Computed values

Task: estimate the DFT (LDA) result for a (101̄0) slab of TiNi₃Zn₂ in P3̄m1 (slab thickness = 3.5 Å).
Answer: work function Φ 3.9 eV

Q: What does DFT-PBEsol give for Ti₂PdPt in C2/m?
A: The electronic DOS in a window of about ±0.4 eV centered on the Fermi energy is 1.080 states/eV per atom and the ΔH_mix relative to TiPt (Pmma) and TiPd (Pmma) is -10.50 meV/atom.

Task: estimate the r2SCAN+SOC result for a neutral native zinc interstitial (Znᵢ) in HgZnTe₂ in P1 (24 atoms/cell).
Answer: calculated occupied-unoccupied gap 0.054 eV

Task: estimate the DFT-HSE06 result for Ca₂Pt₃InAl₄ in P4̄m2.
Answer: bulk modulus K 97 GPa

Q: What does WC give for a (0 1 0) slab of NaO₂Br in P2₁/c (slab thickness = 5.7 Å) (remark: doubtful: it includes the strain energy of another functional's geometry)?
A: The E_surf is 0.2 J m-2.

Q: What does DFT-r2SCAN give for a (1 0 0) slab of CaCuPtGe₂ in I4̄m2 (slab thickness = 8.4 Å)?
A: The E_surf is 1.0 J m-2.

Task: estimate the DFT-HSE06 result for the (100) surface of CeSiO4 in I41/amd (10.5 Å film).
Answer: calculated minimum direct energy gap 3.095 eV

Task: estimate the DFT-PBEsol result for CePd₂Al₈ in C2/m.
Answer: enthalpy of formation -0.5 eV atom⁻¹